Calculated properties

We ran transition-state theory on r²SCAN+rVV10 on the reaction [C7H5O2]* + MoCl5 → Cl* + [C7H5O2]MoCl4 at a full inhibitor layer of benzoic acid (bound by PhCOOH + NH2* → C7H5O2* + NH3; 4.3 per nm²) on a-Si3N4 slab terminated by NH2 (4.3 nm⁻²) and NH (4.3 nm⁻²) (1.16 nm² surface unit cell, gas-phase pressure of 10 Pa) (remark: not checked against measurements; from a constrained structure, not a true saddle; its edge-sharing tetrahedra may be unusually reactive; one patch of a glass that a learned potential made; the slab has a lower form; with estimated vibrations) and found that its log10 of the prefactor of the reaction from the adsorbed state in s⁻¹ (400 °C) is 10.7 and its log10 of the rate constant of the reaction from the adsorbed state in s⁻¹ (400 °C) is -20.6.

When the reaction O-H* + HfCp(OMe)3 → O-Hf(OMe)3* + CpH (HfCp(OMe)3 = (cyclopentadienyl)trimethoxohafnium) on amorphous SiO2 surface bearing 4.1 OH groups per nm² (1.45 nm² surface unit cell, gas-phase pressure of 10 Pa) is calculated with transition-state theory on r²SCAN+rVV10 (remark: this method missed its lab check on sticking probabilities; one patch of a glass that a learned potential made; the adsorbed and transition states count from slightly different forms of the surface; the reference surface relaxed to a lower form; the slab has a lower form; with estimated vibrations), the log10 of the prefactor of the reaction from the adsorbed state in s⁻¹ (250 °C) is 12.6 and the log10 of the rate constant of the reaction from the adsorbed state in s⁻¹ (250 °C) is 2.8.

We ran transition-state theory on r²SCAN+rVV10 on the reaction Ru(tmm)(CO)3 → Ru(tmm)(CO)2* + CO* (Ru(tmm)(CO)3 = tricarbonyl(trimethylenemethane)ruthenium) at a full inhibitor layer of benzaldehyde (bound by benzaldehyde → C7H5O* + ½ H2; 2.5 per nm²) on bare Ru(0001) (1.57 nm² cell, gas at 10 Pa) (remark: not checked against measurements; from a constrained structure, not a true saddle; other bonds change too; the inhibitors move aside, over an unknown barrier; the top may be a constrained point on the way into the layer; with estimated vibrations) and found that its log10 of the prefactor of the reaction from the adsorbed state in s⁻¹ (250 °C) is 12.8 and its log10 of the rate constant of the reaction from the adsorbed state in s⁻¹ (250 °C) is -10.1.

When the reaction HfCl4 → HfCl3* + Cl* at a full inhibitor layer of hexanethiol (bound by HexSH → C6H13S* + ½ H2; 6.1 per nm²) on clean (110) surface of tungsten (1.48 nm² surface unit cell, gas-phase pressure of 10 Pa) is calculated with transition-state theory on r²SCAN+rVV10 (remark: not checked against measurements; a higher saddle may lie on the way; from a constrained structure, not a true saddle; the inhibitors move aside, over an unknown barrier; the top may be a constrained point on the way into the layer; with estimated vibrations), the log10 of the prefactor of the reaction from the adsorbed state in s⁻¹ (250 °C) is 11.8 and the log10 of the rate constant of the reaction from the adsorbed state in s⁻¹ (250 °C) is -6.9.

We ran transition-state theory on r²SCAN+rVV10 on the reaction O-H* + butanal → O-(butanal·H)* on amorphous Al2O3 surface bearing 7.2 OH groups per nm² (1.11 nm² surface unit cell, gas-phase pressure of 10 Pa) (remark: this method missed its lab check on sticking probabilities; includes a surface proton's move; one patch of a glass that a learned potential made; other bonds change too; the slab has a lower form; with estimated vibrations) and found that its log10 of the prefactor of the reaction from the adsorbed state in s⁻¹ (250 °C) is 11.7 and its log10 of the rate constant of the reaction from the adsorbed state in s⁻¹ (250 °C) is 2.9.